Relaxed structures from a DFT study of Ti at the coincidence interface of Ir(111) with N-terminated TiN(111)

They can include metastable forms and reference structures, such as a clean host or a free molecule. Learned potentials proposed many of the starting structures, and made any amorphous part.

A periodic cell (Ir92N52Ti40), relaxed in r2SCAN with the first 42 atoms held:
184
Lattice="10.8748 0 0 -5.4374 9.4178 0 0.0246 1.0838 21.7513" pbc="T T T"
Ti 7.55 0.943 17.796
Ti -0.409 1.743 17.827
Ti 2.505 2.425 17.762
Ti 5.468 3.04 17.786
Ti 0.479 4.67 17.812
Ti 3.389 5.272 17.8
Ti 1.255 7.512 17.805
Ti 4.16 8.182 17.803
Ti -3.866 8.955 17.81
Ti -0.899 9.644 17.826
Ti 8.428 3.881 17.874
Ti 6.262 5.952 17.871
Ti -1.74 6.808 17.893
N 5.825 1.366 18.747
N 0.884 2.955 18.691
N 3.794 3.553 18.684
N -2.586 10.158 18.69
N 8.801 2.199 18.814
N 6.695 4.219 18.769
N -1.159 5.136 18.775
N 1.765 5.807 18.752
N 4.616 6.474 18.802
N -3.465 7.292 18.777
N -0.461 7.974 18.8
N 5.375 9.483 18.754
N 2.506 8.688 18.97
Ir 9.23 3.09 20.644
Ir 5.172 5.687 20.643
Ir -1.414 7.909 20.645
Ir 1.109 3.146 20.675
Ir 3.842 3.274 20.67
Ir 6.533 3.368 20.664
Ir -0.319 5.431 20.665
Ir 2.393 5.567 20.666
Ir 1.184 7.924 20.712
Ir 3.858 7.929 20.713
Ir 6.763 7.881 20.669
Ir 2.51 10.25 20.707
Ir 5.287 10.157 20.667
Ir -2.848 10.258 20.674
Ir -0.138 10.369 20.663
Ir 7.953 5.562 20.823
Ir -0.222 1.311 1.114
Ir 2.5 1.343 1.106
Ir 7.899 1.323 1.108
Ir 5.195 1.375 1.115
Ir -1.592 3.647 1.149
Ir 1.118 3.664 1.112
Ir 3.835 3.709 1.117
Ir -0.19 6.031 1.113
Ir 2.495 6.033 1.141
Ir 5.228 6.077 1.109
Ir -4.253 8.404 1.112
Ir -1.549 8.418 1.117
Ir 1.134 8.412 1.141
Ir 3.875 8.398 1.135
Ir 6.538 3.724 1.161
Ir -2.885 6.069 1.153
Ir 1.141 0.566 3.34
Ir 6.582 0.556 3.325
Ir 9.302 0.551 3.33
Ir -0.221 2.91 3.331
Ir 2.496 2.917 3.341
Ir 7.943 2.903 3.348
Ir 1.153 5.269 3.337
Ir 3.877 5.281 3.343
Ir 6.591 5.273 3.34
Ir 2.515 7.623 3.331
Ir 5.235 7.629 3.321
Ir 3.852 0.569 3.35
Ir 5.227 2.908 3.358
Ir -1.572 5.263 3.359
Ir -2.931 7.624 3.351
Ir -0.202 7.63 3.358
Ir 9.303 2.129 5.55
Ir 2.523 4.499 5.549
Ir 6.593 6.826 5.545
Ir 1.16 2.133 5.57
Ir 3.875 2.143 5.56
Ir 6.583 2.129 5.57
Ir -0.193 4.485 5.555
Ir 5.237 4.482 5.568
Ir 7.96 4.479 5.573
Ir -1.564 6.845 5.554
Ir 1.163 6.85 5.564
Ir 3.888 6.843 5.576
Ir -2.942 9.201 5.57
Ir -0.219 9.204 5.567
Ir 2.517 9.2 5.57
Ir 5.229 9.199 5.582
Ir 7.953 1.329 7.781
Ir -0.188 1.355 7.822
Ir 2.498 1.387 7.796
Ir 5.195 1.372 7.807
Ir -1.525 3.672 7.774
Ir 3.908 3.721 7.762
Ir 6.604 3.667 7.799
Ir 1.222 3.75 7.777
Ir -2.908 6.04 7.767
Ir 5.256 6.012 7.791
Ir -0.187 6.082 7.772
Ir 2.561 6.1 7.788
Ir -4.324 8.431 7.828
Ir -1.609 8.424 7.777
Ir 3.904 8.429 7.809
Ir 1.142 8.451 7.78
Ir 3.666 0.564 9.95
Ir 6.471 0.701 9.941
Ir 8.181 2.726 9.95
Ir 0.003 2.961 9.912
Ir 2.722 3.112 9.931
Ir 6.725 5.091 9.937
Ir -1.484 5.228 9.941
Ir 1.247 5.418 9.93
Ir -3.014 7.543 9.934
Ir -0.267 7.709 9.931
Ir 2.508 7.847 9.931
Ir 5.11 7.366 9.985
Ti -4.432 9.863 10.161
N 5.88 1.389 11.741
N 3.692 3.59 11.653
N 2.768 0.667 11.762
N 8.728 2.15 11.792
N 0.743 2.783 11.789
N 6.637 4.395 11.794
N 1.633 5.745 11.85
N 4.61 6.539 11.756
N 2.544 8.657 11.763
N 5.401 9.42 11.77
N -1.313 5.076 11.914
N -3.342 7.256 11.891
N -0.406 7.918 11.9
Ti 4.159 1.873 12.564
Ti 4.912 4.815 12.64
Ti 7.049 2.679 12.694
Ti 2.024 4.015 12.669
Ti 2.908 6.972 12.737
Ti -0.901 3.346 12.764
Ti 7.884 5.566 12.815
Ti -0.018 6.225 12.803
Ti 5.831 7.739 12.772
Ti -2.067 8.425 12.785
Ti 0.879 9.146 12.76
Ti 3.751 9.898 12.777
Ti 1.225 1.174 12.933
N 5.405 3.111 14.025
N 7.503 0.94 14.071
N -0.462 1.684 14.1
N 2.491 2.407 14.053
N 8.328 3.85 14.108
N 0.394 4.567 14.106
N 3.345 5.293 14.051
N 6.248 6.027 14.111
N -1.697 6.755 14.143
N 1.253 7.47 14.104
N 4.169 8.196 14.084
N -3.789 8.911 14.127
N -0.868 9.655 14.063
Ti 5.838 1.401 15.244
Ti 3.747 3.587 15.196
Ti 8.733 2.145 15.282
Ti 0.776 2.91 15.285
Ti 6.667 4.33 15.295
Ti -1.286 5.075 15.329
Ti 1.704 5.791 15.28
Ti 4.607 6.516 15.29
Ti -3.38 7.268 15.317
Ti -0.409 7.94 15.314
Ti 2.504 8.665 15.297
Ti 5.374 9.423 15.316
Ti -2.519 10.127 15.273
N 4.175 1.911 16.432
N 2.097 4.1 16.437
N 1.23 1.21 16.454
N 7.089 2.628 16.476
N -0.857 3.385 16.488
N 5.012 4.809 16.456
N 7.927 5.537 16.522
N 0.006 6.283 16.494
N 2.922 6.993 16.498
N 5.821 7.719 16.499
N -2.103 8.442 16.489
N 0.832 9.164 16.496
N 3.738 9.892 16.512

A slab (Ir93N52Ti40), relaxed in r2SCAN with the first 42 atoms held:
185
Lattice="10.8748 0 0 -5.4374 9.4178 0 0 0 32.82" pbc="T T F"
Ti 7.55 0.943 12.436
Ti 2.505 2.425 12.401
Ti 5.468 3.04 12.425
Ti 3.389 5.272 12.439
Ti 1.255 7.512 12.445
Ti 4.16 8.182 12.442
Ti -3.866 8.955 12.449
Ti 4.538 0.226 12.466
Ti -0.409 1.743 12.467
Ti 8.428 3.881 12.514
Ti 0.479 4.67 12.451
Ti 6.262 5.952 12.511
Ti -1.74 6.808 12.533
N 2.851 0.74 13.329
N 0.884 2.955 13.33
N 3.794 3.553 13.324
N 10.812 0.065 13.394
N 5.825 1.366 13.387
N 6.695 4.219 13.409
N -1.159 5.136 13.415
N 1.765 5.807 13.392
N 4.616 6.474 13.442
N -3.465 7.292 13.416
N -0.461 7.974 13.44
N 8.801 2.199 13.454
N 2.506 8.688 13.609
Ir -0.15 0.739 15.307
Ir 2.589 0.84 15.314
Ir 7.947 0.832 15.347
Ir 5.299 0.951 15.302
Ir -1.645 3.09 15.284
Ir 1.109 3.146 15.314
Ir 3.842 3.274 15.309
Ir 6.533 3.368 15.304
Ir -0.319 5.431 15.304
Ir 2.393 5.567 15.305
Ir 5.172 5.687 15.282
Ir -4.112 7.881 15.308
Ir -1.414 7.909 15.284
Ir 1.184 7.924 15.351
Ir 3.858 7.929 15.352
Ir -2.922 5.562 15.462
Ti 6.281 6.035 5.464
N 6.663 4.491 6.404
N 4.75 6.478 6.399
N -3.454 7.138 6.41
N 2.922 0.685 6.48
N 5.87 1.462 6.478
N 8.754 2.195 6.489
N 0.832 2.901 6.478
N 3.779 3.624 6.53
N -1.267 5.082 6.546
N 1.702 5.81 6.483
N -0.443 7.963 6.486
N 2.52 8.672 6.478
N 5.432 9.405 6.536
Ti 4.178 1.893 7.245
Ti 0.837 9.167 7.24
Ti 9.167 0.505 7.259
Ti 1.263 1.227 7.255
Ti 7.092 2.651 7.282
Ti -0.835 3.363 7.272
Ti 2.073 4.102 7.254
Ti 0.034 6.285 7.268
Ti 2.932 7.009 7.279
Ti -2.078 8.445 7.29
Ti 4.922 4.733 7.505
Ti -2.793 5.516 7.523
Ti 5.822 7.868 7.506
N 4.591 0.234 8.722
N 7.532 0.965 8.728
N 5.458 3.135 8.735
N 3.361 5.324 8.733
N 1.255 7.483 8.728
N 4.177 8.196 8.739
N -3.764 8.912 8.747
N -0.428 1.709 8.758
N 2.497 2.397 8.752
N 8.352 3.87 8.758
N 0.431 4.592 8.765
N -1.688 6.767 8.76
N 6.281 6.027 8.856
Ti 10.826 0.043 9.939
Ti 2.886 0.688 9.885
Ti 5.82 1.414 9.882
Ti 8.754 2.203 9.925
Ti 0.82 2.913 9.886
Ti 3.766 3.595 9.914
Ti 1.744 5.789 9.9
Ti -0.392 7.917 9.915
Ti 2.53 8.708 9.903
Ti 6.697 4.35 9.981
Ti -1.225 5.084 9.971
Ti 4.629 6.528 9.976
Ti -3.373 7.225 9.992
N 9.181 0.486 11.141
N 1.241 1.219 11.09
N 4.182 1.899 11.08
N 7.113 2.624 11.119
N -0.835 3.38 11.124
N 2.094 4.106 11.087
N 5.018 4.81 11.126
N 0.025 6.298 11.132
N 2.926 7.014 11.131
N 5.832 7.739 11.143
N -2.093 8.448 11.112
N 0.844 9.165 11.118
N -2.918 5.55 11.177
Ir 1.195 0.068 17.504
Ir 3.901 0.079 17.517
Ir 6.59 0.083 17.527
Ir 9.326 0.065 17.526
Ir -0.204 2.395 17.504
Ir 2.516 2.421 17.495
Ir 7.919 2.411 17.496
Ir 5.213 2.457 17.502
Ir -1.57 4.728 17.541
Ir 1.135 4.746 17.504
Ir 3.848 4.791 17.509
Ir 6.552 4.807 17.538
Ir -2.876 7.15 17.545
Ir -0.175 7.114 17.513
Ir 2.506 7.118 17.53
Ir 5.238 7.163 17.498
Ir 1.155 1.637 19.725
Ir 3.872 1.647 19.742
Ir 6.591 1.646 19.716
Ir 9.309 1.633 19.722
Ir -0.21 3.987 19.728
Ir 2.51 3.988 19.735
Ir 5.234 3.997 19.744
Ir 7.948 3.989 19.731
Ir -1.568 6.344 19.747
Ir 1.158 6.339 19.734
Ir 6.587 6.346 19.731
Ir 3.87 6.351 19.733
Ir -2.921 8.694 19.74
Ir -0.189 8.708 19.741
Ir 2.519 8.699 19.721
Ir 5.238 8.7 19.714
Ir -0.21 0.853 21.95
Ir -4.278 7.921 21.947
Ir 2.512 0.861 21.962
Ir 5.242 0.852 21.958
Ir 7.955 0.853 21.953
Ir -1.57 3.203 21.956
Ir 1.162 3.205 21.955
Ir 3.874 3.2 21.971
Ir 6.58 3.211 21.953
Ir -0.2 5.549 21.962
Ir -2.923 5.561 21.961
Ir 2.513 5.569 21.966
Ir 5.235 5.563 21.971
Ir -1.564 7.911 21.976
Ir 1.164 7.92 21.963
Ir 3.878 7.909 21.953
Ir 1.132 0.066 24.146
Ir 3.891 0.07 24.145
Ir 1.174 4.785 24.147
Ir -2.927 7.131 24.138
Ir -0.192 7.141 24.142
Ir 6.607 0.078 24.16
Ir 9.312 0.073 24.175
Ir -0.238 2.405 24.188
Ir 2.53 2.431 24.159
Ir 7.952 2.421 24.179
Ir 5.228 2.466 24.197
Ir -1.58 4.758 24.152
Ir 3.879 4.781 24.199
Ir 6.54 4.773 24.197
Ir 2.55 7.107 24.193
Ir 5.206 7.093 24.19
Ir 1.173 1.601 26.299
Ir 3.844 1.605 26.305
Ir 6.617 1.668 26.286
Ir 2.384 3.917 26.294
Ir -0.228 4.027 26.299
Ir 7.922 3.959 26.289
Ir -1.55 6.346 26.324
Ir 1.112 6.337 26.303
Ir 6.707 6.416 26.292
Ir -2.916 8.711 26.327
Ir -0.168 8.72 26.327
Ir 2.554 8.707 26.285
Ir 5.191 8.694 26.288

A slab (Ir93N52Ti40), relaxed in r2SCAN with the first 42 atoms held:
185
Lattice="10.8748 0 0 -5.4374 9.4178 0 0 0 32.82" pbc="T T F"
Ti 7.55 0.943 12.436
Ti 2.505 2.425 12.401
Ti 5.468 3.04 12.425
Ti 3.389 5.272 12.439
Ti 1.255 7.512 12.445
Ti 4.16 8.182 12.442
Ti -3.866 8.955 12.449
Ti 4.538 0.226 12.466
Ti -0.409 1.743 12.467
Ti 8.428 3.881 12.514
Ti 0.479 4.67 12.451
Ti 6.262 5.952 12.511
Ti -1.74 6.808 12.533
N 2.851 0.74 13.329
N 0.884 2.955 13.33
N 3.794 3.553 13.324
N 10.812 0.065 13.394
N 5.825 1.366 13.387
N 6.695 4.219 13.409
N -1.159 5.136 13.415
N 1.765 5.807 13.392
N 4.616 6.474 13.442
N -3.465 7.292 13.416
N -0.461 7.974 13.44
N 8.801 2.199 13.454
N 2.506 8.688 13.609
Ir -0.15 0.739 15.307
Ir 2.589 0.84 15.314
Ir 7.947 0.832 15.347
Ir 5.299 0.951 15.302
Ir -1.645 3.09 15.284
Ir 1.109 3.146 15.314
Ir 3.842 3.274 15.309
Ir 6.533 3.368 15.304
Ir -0.319 5.431 15.304
Ir 2.393 5.567 15.305
Ir 5.172 5.687 15.282
Ir -4.112 7.881 15.308
Ir -1.414 7.909 15.284
Ir 1.184 7.924 15.351
Ir 3.858 7.929 15.352
Ir -2.922 5.562 15.462
N 2.925 0.716 6.503
N 5.857 1.443 6.509
N 8.78 2.174 6.516
N 0.831 2.898 6.504
N 3.768 3.619 6.501
N 6.696 4.344 6.517
N -1.258 5.071 6.52
N 1.671 5.795 6.51
N 4.605 6.518 6.514
N -3.348 7.238 6.519
N -0.422 7.961 6.517
N 2.509 8.69 6.512
N 5.434 9.414 6.511
Ti 1.253 1.207 7.238
Ti 4.18 1.926 7.234
Ti 2.092 4.101 7.236
Ti 5.021 4.829 7.249
Ti 2.932 7 7.25
Ti 9.198 0.483 7.252
Ti 7.104 2.654 7.256
Ti -0.841 3.379 7.256
Ti -2.929 5.551 7.268
Ti 0.001 6.27 7.261
Ti 5.859 7.729 7.258
Ti -2.091 8.445 7.256
Ti 0.834 9.168 7.251
N 4.594 0.233 8.786
N 7.529 0.962 8.792
N -0.42 1.693 8.786
N 2.508 2.411 8.777
N 5.444 3.137 8.788
N 8.366 3.869 8.807
N 0.41 4.591 8.793
N 3.35 5.306 8.782
N 6.28 6.03 8.806
N -1.681 6.755 8.811
N 1.252 7.483 8.793
N 4.181 8.206 8.791
N -3.766 8.923 8.794
Ti 10.839 0.026 9.909
Ti 2.919 0.706 9.874
Ti 5.849 1.399 9.902
Ti 8.75 2.167 9.927
Ti 0.82 2.911 9.877
Ti 3.782 3.62 9.865
Ti 6.695 4.334 9.919
Ti -1.253 5.077 9.928
Ti 1.712 5.805 9.905
Ti 4.616 6.544 9.922
Ti -3.357 7.245 9.925
Ti -0.401 7.939 9.932
Ti 2.511 8.685 9.914
N 9.194 0.479 11.139
N 1.239 1.211 11.084
N 4.181 1.914 11.078
N 7.115 2.635 11.123
N -0.84 3.385 11.118
N 2.102 4.109 11.08
N 5.026 4.821 11.108
N 0.013 6.288 11.13
N 2.932 7.006 11.136
N 5.837 7.729 11.127
N -2.101 8.445 11.119
N 0.84 9.166 11.138
N -2.93 5.551 11.16
Ir 1.196 0.066 17.502
Ir 3.901 0.079 17.516
Ir 6.59 0.081 17.529
Ir 9.327 0.066 17.53
Ir -0.205 2.393 17.506
Ir 2.515 2.42 17.494
Ir 7.921 2.409 17.5
Ir 5.216 2.455 17.502
Ir -1.571 4.728 17.542
Ir 1.134 4.743 17.503
Ir 3.85 4.79 17.514
Ir 6.553 4.806 17.536
Ir -2.876 7.148 17.547
Ir -0.175 7.113 17.512
Ir 2.509 7.119 17.532
Ir 5.239 7.163 17.499
Ir 1.154 1.633 19.727
Ir 3.873 1.644 19.737
Ir 6.592 1.643 19.72
Ir 9.308 1.631 19.731
Ir -0.213 3.986 19.73
Ir 2.511 3.986 19.726
Ir 5.235 3.996 19.737
Ir 7.95 3.989 19.735
Ir 1.157 6.338 19.728
Ir 3.872 6.35 19.727
Ir 6.59 6.346 19.731
Ir -2.919 8.693 19.742
Ir -0.189 8.707 19.744
Ir 2.519 8.7 19.725
Ir 5.241 8.701 19.717
Ir -1.567 6.343 19.75
Ir 1.173 3.209 21.931
Ir 6.571 3.217 21.94
Ir 3.879 7.896 21.941
Ir -0.208 0.851 21.958
Ir 2.513 0.861 21.963
Ir 5.243 0.854 21.963
Ir 7.952 0.85 21.962
Ir -1.57 3.204 21.964
Ir 3.876 3.204 21.958
Ir -0.198 5.547 21.962
Ir -2.925 5.558 21.968
Ir 2.518 5.566 21.953
Ir 5.233 5.561 21.961
Ir -4.281 7.918 21.954
Ir -1.563 7.911 21.981
Ir 1.168 7.917 21.967
Ir 1.145 0.065 24.15
Ir 3.886 0.078 24.15
Ir 1.18 4.778 24.141
Ir -2.93 7.128 24.148
Ir -0.185 7.131 24.148
Ir 6.598 0.071 24.154
Ir 9.315 0.064 24.209
Ir -0.234 2.404 24.186
Ir 2.531 2.437 24.154
Ir 7.946 2.426 24.211
Ir 5.231 2.472 24.205
Ir -1.57 4.768 24.155
Ir 3.877 4.779 24.2
Ir 6.538 4.767 24.212
Ir 2.558 7.104 24.2
Ir 5.201 7.09 24.205
Ir 1.149 1.601 26.329
Ir 3.846 1.621 26.31
Ir 6.601 1.589 26.305
Ir 2.393 3.92 26.293
Ir -0.237 4.001 26.329
Ir 7.977 4.008 26.303
Ir -1.531 6.342 26.33
Ir 1.13 6.329 26.308
Ir 6.718 6.419 26.302
Ir -2.908 8.725 26.333
Ir -0.186 8.708 26.329
Ir 2.48 8.726 26.304
Ir 5.262 8.714 26.303
Ti 9.309 1.635 26.419

A slab (Ir93N52Ti40), relaxed in r2SCAN with the first 42 atoms held:
185
Lattice="10.8748 0 0 -5.4374 9.4178 0 0 0 32.82" pbc="T T F"
Ti 7.55 0.943 12.436
Ti 2.505 2.425 12.401
Ti 5.468 3.04 12.425
Ti 3.389 5.272 12.439
Ti 1.255 7.512 12.445
Ti 4.16 8.182 12.442
Ti -3.866 8.955 12.449
Ti 4.538 0.226 12.466
Ti -0.409 1.743 12.467
Ti 8.428 3.881 12.514
Ti 0.479 4.67 12.451
Ti 6.262 5.952 12.511
Ti -1.74 6.808 12.533
N 2.851 0.74 13.329
N 0.884 2.955 13.33
N 3.794 3.553 13.324
N 10.812 0.065 13.394
N 5.825 1.366 13.387
N 6.695 4.219 13.409
N -1.159 5.136 13.415
N 1.765 5.807 13.392
N 4.616 6.474 13.442
N -3.465 7.292 13.416
N -0.461 7.974 13.44
N 8.801 2.199 13.454
N 2.506 8.688 13.609
Ir -0.15 0.739 15.307
Ir 2.589 0.84 15.314
Ir 7.947 0.832 15.347
Ir 5.299 0.951 15.302
Ir -1.645 3.09 15.284
Ir 1.109 3.146 15.314
Ir 3.842 3.274 15.309
Ir 6.533 3.368 15.304
Ir -0.319 5.431 15.304
Ir 2.393 5.567 15.305
Ir 5.172 5.687 15.282
Ir -4.112 7.881 15.308
Ir -1.414 7.909 15.284
Ir 1.184 7.924 15.351
Ir 3.858 7.929 15.352
Ir -2.922 5.562 15.462
Ti 5.45 3.14 5.457
N 5.827 1.593 6.396
N 3.918 3.582 6.393
N 6.591 4.241 6.404
N 2.938 0.72 6.531
N 8.776 2.184 6.54
N 0.866 2.915 6.479
N -1.276 5.074 6.489
N 1.687 5.776 6.478
N 4.606 6.509 6.537
N -3.347 7.208 6.493
N -0.407 7.979 6.486
N 2.486 8.71 6.48
N -5.437 9.416 6.483
Ti 0.008 6.269 7.249
Ti 9.208 0.467 7.264
Ti 1.236 1.209 7.256
Ti -0.809 3.395 7.265
Ti 2.098 4.107 7.264
Ti -2.914 5.553 7.295
Ti 2.905 7.023 7.255
Ti 5.873 7.751 7.273
Ti -2.086 8.41 7.268
Ti 0.831 9.162 7.283
Ti 4.086 1.825 7.488
Ti 7.242 2.618 7.514
Ti 4.995 4.972 7.502
N 4.611 0.235 8.733
N 7.517 0.961 8.74
N 2.521 2.427 8.729
N 0.42 4.591 8.73
N 3.352 5.3 8.735
N -1.687 6.756 8.746
N 1.258 7.489 8.725
N -0.4 1.692 8.757
N 5.451 3.134 8.84
N 8.361 3.876 8.753
N 6.283 6.018 8.756
N 4.175 8.223 8.761
N -3.777 8.911 8.767
Ti 10.839 0.026 9.912
Ti 2.906 0.679 9.918
Ti 0.861 2.897 9.877
Ti 3.803 3.612 9.933
Ti -1.244 5.054 9.919
Ti 1.721 5.83 9.895
Ti 4.598 6.56 9.948
Ti -3.387 7.221 9.93
Ti -0.432 7.955 9.918
Ti 2.505 8.725 9.91
Ti 5.85 1.423 9.955
Ti 8.787 2.168 9.968
Ti 6.695 4.313 9.982
N 9.2 0.474 11.146
N 1.234 1.21 11.089
N 4.172 1.905 11.094
N 7.129 2.631 11.144
N -0.827 3.393 11.118
N 2.098 4.115 11.074
N 5.024 4.832 11.125
N 0.019 6.287 11.11
N 2.924 7.015 11.136
N 5.833 7.736 11.134
N -2.102 8.432 11.12
N 0.838 9.155 11.134
N -2.919 5.553 11.155
Ir 1.195 0.066 17.503
Ir 3.901 0.079 17.517
Ir 6.59 0.082 17.527
Ir 9.326 0.063 17.526
Ir -0.204 2.393 17.505
Ir 2.517 2.42 17.495
Ir 7.919 2.409 17.496
Ir 5.213 2.456 17.503
Ir -1.571 4.727 17.541
Ir 1.134 4.745 17.503
Ir 3.849 4.79 17.509
Ir 6.552 4.805 17.538
Ir -2.876 7.148 17.545
Ir -0.175 7.113 17.513
Ir 2.507 7.117 17.532
Ir 5.238 7.162 17.499
Ir 1.156 1.636 19.724
Ir 3.873 1.645 19.742
Ir 6.591 1.645 19.716
Ir 9.309 1.632 19.722
Ir -0.21 3.986 19.728
Ir 2.51 3.987 19.735
Ir 5.235 3.996 19.744
Ir 7.948 3.988 19.731
Ir -1.568 6.342 19.748
Ir 1.158 6.338 19.733
Ir 3.871 6.349 19.733
Ir 6.588 6.345 19.731
Ir -2.92 8.692 19.74
Ir -0.189 8.707 19.741
Ir 2.519 8.698 19.721
Ir 5.239 8.699 19.714
Ir -0.21 0.851 21.949
Ir -4.277 7.92 21.947
Ir 2.512 0.86 21.962
Ir 5.243 0.851 21.958
Ir 7.955 0.851 21.953
Ir -1.569 3.202 21.956
Ir 1.163 3.204 21.955
Ir 3.874 3.199 21.971
Ir 6.58 3.21 21.953
Ir -0.2 5.548 21.962
Ir -2.922 5.559 21.961
Ir 2.514 5.567 21.966
Ir 5.235 5.562 21.971
Ir -1.564 7.91 21.976
Ir 1.165 7.919 21.962
Ir 3.878 7.907 21.953
Ir 1.133 0.064 24.146
Ir 3.891 0.068 24.145
Ir 1.174 4.783 24.147
Ir -2.926 7.13 24.138
Ir -0.192 7.14 24.142
Ir 6.608 0.076 24.16
Ir 9.313 0.071 24.175
Ir -0.237 2.403 24.188
Ir 2.531 2.429 24.159
Ir 7.952 2.419 24.179
Ir 5.228 2.465 24.197
Ir -1.579 4.757 24.152
Ir 3.879 4.78 24.198
Ir 6.541 4.771 24.197
Ir 2.55 7.106 24.193
Ir 5.207 7.092 24.191
Ir 1.174 1.599 26.299
Ir 3.845 1.604 26.305
Ir 6.618 1.667 26.286
Ir 2.385 3.915 26.294
Ir -0.227 4.027 26.299
Ir 7.923 3.958 26.289
Ir -1.549 6.344 26.324
Ir 1.113 6.336 26.303
Ir 6.707 6.415 26.292
Ir -2.915 8.71 26.327
Ir -0.168 8.718 26.328
Ir 2.555 8.705 26.285
Ir 5.192 8.693 26.289

A slab (Ir93N52Ti40), relaxed in r2SCAN with the first 42 atoms held:
185
Lattice="10.8748 0 0 -5.4374 9.4178 0 0 0 32.82" pbc="T T F"
Ti 7.55 0.943 12.436
Ti 2.505 2.425 12.401
Ti 5.468 3.04 12.425
Ti 3.389 5.272 12.439
Ti 1.255 7.512 12.445
Ti 4.16 8.182 12.442
Ti -3.866 8.955 12.449
Ti 4.538 0.226 12.466
Ti -0.409 1.743 12.467
Ti 8.428 3.881 12.514
Ti 0.479 4.67 12.451
Ti 6.262 5.952 12.511
Ti -1.74 6.808 12.533
N 2.851 0.74 13.329
N 0.884 2.955 13.33
N 3.794 3.553 13.324
N 10.812 0.065 13.394
N 5.825 1.366 13.387
N 6.695 4.219 13.409
N -1.159 5.136 13.415
N 1.765 5.807 13.392
N 4.616 6.474 13.442
N -3.465 7.292 13.416
N -0.461 7.974 13.44
N 8.801 2.199 13.454
N 2.506 8.688 13.609
Ir -0.15 0.739 15.307
Ir 2.589 0.84 15.314
Ir 7.947 0.832 15.347
Ir 5.299 0.951 15.302
Ir -1.645 3.09 15.284
Ir 1.109 3.146 15.314
Ir 3.842 3.274 15.309
Ir 6.533 3.368 15.304
Ir -0.319 5.431 15.304
Ir 2.393 5.567 15.305
Ir 5.172 5.687 15.282
Ir -4.112 7.881 15.308
Ir -1.414 7.909 15.284
Ir 1.184 7.924 15.351
Ir 3.858 7.929 15.352
Ir -2.922 5.562 15.462
N 2.924 0.715 6.504
N 5.857 1.442 6.509
N 8.78 2.173 6.516
N 0.831 2.898 6.504
N 3.767 3.619 6.501
N 6.696 4.344 6.516
N -1.259 5.071 6.519
N 1.671 5.795 6.51
N 4.605 6.517 6.514
N -3.348 7.238 6.519
N -0.422 7.961 6.518
N 2.508 8.69 6.512
N 5.434 9.413 6.512
Ti 1.253 1.207 7.239
Ti 4.179 1.926 7.235
Ti 2.092 4.101 7.236
Ti 5.02 4.828 7.25
Ti 9.197 0.482 7.252
Ti 7.103 2.654 7.256
Ti -0.842 3.379 7.256
Ti -2.929 5.551 7.268
Ti 0 6.269 7.261
Ti 2.931 7 7.25
Ti 5.859 7.729 7.259
Ti -2.092 8.445 7.257
Ti 0.834 9.167 7.252
N 4.594 0.233 8.787
N 7.529 0.961 8.792
N -0.42 1.693 8.787
N 2.507 2.41 8.778
N 5.444 3.137 8.788
N 8.366 3.868 8.808
N 0.41 4.591 8.793
N 3.35 5.306 8.783
N 6.28 6.029 8.807
N -1.682 6.755 8.812
N 1.251 7.483 8.794
N 4.181 8.206 8.792
N -3.767 8.923 8.794
Ti 10.839 0.026 9.909
Ti 2.919 0.706 9.874
Ti 5.848 1.399 9.902
Ti 8.75 2.167 9.926
Ti 0.819 2.911 9.877
Ti 3.782 3.62 9.865
Ti 6.695 4.333 9.918
Ti -1.253 5.077 9.928
Ti 1.711 5.804 9.905
Ti 4.616 6.544 9.922
Ti -3.357 7.244 9.927
Ti -0.402 7.938 9.932
Ti 2.51 8.685 9.914
N 9.193 0.479 11.139
N 1.239 1.211 11.084
N 4.182 1.914 11.078
N 7.115 2.634 11.124
N -0.84 3.384 11.119
N 2.102 4.109 11.08
N 5.026 4.821 11.108
N 0.012 6.288 11.13
N 2.931 7.006 11.136
N 5.836 7.729 11.127
N -2.102 8.445 11.12
N 0.84 9.166 11.138
N -2.93 5.551 11.16
Ir 1.195 0.067 17.503
Ir 3.9 0.082 17.517
Ir 6.59 0.083 17.527
Ir 9.326 0.064 17.527
Ir -0.204 2.394 17.505
Ir 2.517 2.421 17.494
Ir 7.919 2.409 17.499
Ir 5.213 2.456 17.503
Ir -1.572 4.727 17.541
Ir 1.135 4.745 17.503
Ir 3.851 4.79 17.512
Ir 6.552 4.805 17.541
Ir -2.879 7.148 17.545
Ir -0.176 7.114 17.521
Ir 2.509 7.118 17.53
Ir 5.238 7.162 17.5
Ir 1.156 1.636 19.726
Ir 3.872 1.645 19.744
Ir 6.592 1.645 19.719
Ir 9.309 1.632 19.724
Ir -0.21 3.983 19.726
Ir 2.51 3.985 19.738
Ir 7.948 3.985 19.735
Ir -1.565 6.343 19.742
Ir 1.155 6.339 19.722
Ir 6.588 6.345 19.735
Ir 3.874 6.35 19.736
Ir -2.923 8.693 19.741
Ir -0.192 8.702 19.734
Ir 2.52 8.699 19.72
Ir 5.239 8.701 19.715
Ir 5.237 3.994 19.752
Ir 5.244 0.837 21.937
Ir -2.912 5.563 21.943
Ir 2.502 5.575 21.94
Ir -0.209 0.852 21.954
Ir 2.514 0.86 21.967
Ir 7.955 0.851 21.959
Ir -1.569 3.204 21.962
Ir 1.165 3.206 21.96
Ir 3.874 3.199 21.975
Ir 6.582 3.209 21.965
Ir -0.2 5.551 21.956
Ir 5.233 5.563 21.979
Ir -4.278 7.916 21.956
Ir -1.561 7.908 21.969
Ir 1.162 7.919 21.959
Ir 3.877 7.904 21.954
Ir 3.891 0.069 24.147
Ir 1.181 4.788 24.145
Ir -2.921 7.129 24.14
Ir 1.14 0.063 24.162
Ir 6.608 0.081 24.166
Ir 9.312 0.07 24.181
Ir -0.235 2.408 24.201
Ir 2.523 2.424 24.163
Ir 7.966 2.413 24.215
Ir 5.233 2.458 24.207
Ir -1.573 4.757 24.152
Ir 6.547 4.772 24.212
Ir -0.195 7.142 24.153
Ir 2.545 7.107 24.179
Ir 5.208 7.104 24.193
Ir 3.877 4.795 24.254
Ir 1.177 1.601 26.313
Ir 3.848 1.634 26.333
Ir 6.586 1.665 26.306
Ir 2.429 3.919 26.296
Ir -0.216 4.03 26.315
Ir 7.934 3.985 26.309
Ir -1.552 6.339 26.331
Ir 1.12 6.339 26.304
Ir 6.689 6.388 26.311
Ir -2.92 8.707 26.341
Ir -0.173 8.721 26.331
Ir 2.563 8.661 26.29
Ir 5.196 8.682 26.297
Ti 5.159 4.047 26.356
